Within PBEsol ΔSCF on r²SCAN+rVV10 geometries, a surface Ru atom (bonded to 6 Al and 4 Ru, and to Cl of the adsorbate; level with the adsorbate-free surface's top heavy atom; one of 2 alike) beside intact adsorbed MoO2Cl2 on bare RuAl(110) (coverage 1.00 per nm²) (remark: its lab check passed, but had no case like this; partly dissociated, with a bond stretched by over 18%; at best metastable, as a reacted form is lower) is found to have a core-level Ru 3d5/2 binding-energy shift (relative to the substrate's own line) of -0.08 eV.